Computed values

With r2SCAN+rVV10, we obtain for trigonal Bi4As2S3 in P-3m1, no. 164 a density of 7.57 g/cm³, an energy above competing phases of 60 meV/atom and a cohesive energy of 3.05 eV/atom.

Calculations on monoclinic BiAsTe3 in C2/m, no. 12 with r2SCAN+U+rVV10 yield a density of 6.91 g/cm³ and an energy above competing phases of 28 meV/atom.

Calculations on monoclinic Hf9N8Te8 in Pm, no. 6 with r²SCAN yield a density of 7.82 g/cm³, an energy above competing phases of 66 meV/atom, a cohesive energy of 5.92 eV/atom and a states at Fermi level of 0.19 per eV per atom.

With r²SCAN, we obtain for monoclinic Hf17Ge18 in P21, no. 4 a density of 11.11 g/cm³, an energy above competing phases of 38 meV/atom, a cohesive energy of 5.72 eV/atom and a states at Fermi level of 0.30 per eV per atom.

Calculations on trigonal Ti2Os3Ge in P-3m1, no. 164 with r²SCAN yield a density of 14.34 g/cm³, an energy above competing phases of -6 meV/atom and a cohesive energy of 6.84 eV/atom.

With r²SCAN, we obtain for monoclinic Sr3PtHfSnO9 in P21/c, no. 14 a density of 7.61 g/cm³, an energy above competing phases of 12 meV/atom and a cohesive energy of 5.70 eV/atom.

Calculations on tetragonal RhSF in P42/mmc, no. 131 with r²SCAN yield a density of 5.89 g/cm³, an energy above competing phases of 147 meV/atom, a cohesive energy of 4.16 eV/atom and a states at Fermi level of 0.06 per eV per atom.

Calculations on cubic LiRhCdSn in F-43m, no. 216 with r2SCAN+rVV10 yield a density of 8.59 g/cm³, an energy above competing phases of 1 meV/atom, a cohesive energy of 3.48 eV/atom and a states at Fermi level of 0.36 per eV per atom.

Calculations on tetragonal NiRh3Al5O in P-4m2, no. 115 with r²SCAN yield a density of 6.71 g/cm³, an energy above competing phases of 117 meV/atom, a cohesive energy of 5.46 eV/atom and a states at Fermi level of 0.26 per eV per atom.

With r²SCAN, we obtain for monoclinic NaSrScMoO6 in Pc, no. 7 a density of 4.68 g/cm³, an energy above competing phases of 63 meV/atom and a cohesive energy of 5.80 eV/atom.

Calculations on tetragonal FeCo2Ga4 in I4/mmm, no. 139 with r²SCAN yield a density of 8.09 g/cm³, an energy above competing phases of 78 meV/atom, a cohesive energy of 3.76 eV/atom and a states at Fermi level of 0.30 per eV per atom.

Calculations on orthorhombic GaVI2Br in Pnma, no. 62 with r2SCAN+rVV10 yield a density of 4.96 g/cm³, an energy above competing phases of 60 meV/atom and a cohesive energy of 3.18 eV/atom.

Calculations on triclinic Zr3SbO8 in P1, no. 1 with r²SCAN yield a density of 5.98 g/cm³ and a cohesive energy of 6.64 eV/atom.

Calculations on tetragonal GaZrSe in P4/nmm, no. 129 with r²SCAN yield a density of 6.85 g/cm³, an energy above competing phases of 33 meV/atom, a cohesive energy of 4.77 eV/atom and a states at Fermi level of 0.49 per eV per atom.

Calculations on tetragonal TlAuS2 in P4bm, no. 100 with r²SCAN yield a density of 7.61 g/cm³, an energy above competing phases of 11 meV/atom and a cohesive energy of 3.11 eV/atom.

Calculations on trigonal Y8(CN2)3N6 in P-31m, no. 162 with HSE yield a density of 4.45 g/cm³ and an energy above competing phases of 80 meV/atom.

Calculations on monoclinic CaMgHf2N4 in P2/c, no. 13 with r²SCAN yield a density of 8.24 g/cm³, an energy above competing phases of 67 meV/atom and a cohesive energy of 6.14 eV/atom.

Calculations on LiMgBeInTe4 in I-4 with r2SCAN+rVV10 yield a density of 4.63 g/cm³, an energy above competing phases of 20 meV/atom and a cohesive energy of 3.22 eV/atom.

Calculations on tetragonal RbSnTe2 in I-42m, no. 121 with r2SCAN+rVV10 yield a density of 5.11 g/cm³ and a cohesive energy of 2.98 eV/atom.

With r²SCAN, we obtain for orthorhombic LiBC in Cmce, no. 64 a density of 1.96 g/cm³, an energy above competing phases of 205 meV/atom, a cohesive energy of 5.37 eV/atom and a states at Fermi level of 0.01 per eV per atom.

With r2SCAN+U, we obtain for monoclinic Ni4Al2Ti9O25 in P21, no. 4 a density of 4.18 g/cm³ and an energy above competing phases of 37 meV/atom.

Calculations on Lu4ScN5 in I4/m with r²SCAN yield a density of 10.39 g/cm³, an energy above competing phases of 17 meV/atom and a cohesive energy of 6.56 eV/atom.

Calculations on orthorhombic K2MgZnAs2 in Ibam, no. 72 with r2SCAN+rVV10 yield a density of 3.52 g/cm³, an energy above competing phases of 17 meV/atom and a cohesive energy of 2.62 eV/atom.

Calculations on trigonal Ta2Nb2Ge2C3 in P-3m1, no. 164 with r²SCAN yield a density of 10.13 g/cm³, an energy above competing phases of 77 meV/atom, a cohesive energy of 7.09 eV/atom and a states at Fermi level of 0.35 per eV per atom.